Q: What does DFT (r2SCAN) give for an In atom (neighbours O at 2.09, 2.10, 2.14, 2.15 and 2.20 Å; nearest metal In at 3.23 Å; 2.67 Å from the defect) at interstitial H (charge 0; as H on metal; nearest metals Zn at 1.9 Å, In at 2.7 Å, Ga at 2.9 Å, Ga at 3.2 Å and In at 3.2 Å) in amorphous InGaZnO4 (remark: a learned potential made the glass; the structure isn't a minimum in HSE06; this method's Ga and In couplings were 30 to 70% too small in two measured radicals; the isotropic part lacks core polarization; this form is never the stable one in HSE06)?
A: The isotropic ¹¹⁵In hyperfine coupling is -70.8 MHz, the principal ¹¹⁵In hyperfine value (smallest in size) is -66.8 MHz, the principal ¹¹⁵In hyperfine value (middle in size) is -72.5 MHz and the principal ¹¹⁵In hyperfine value (largest in size) is -73.1 MHz.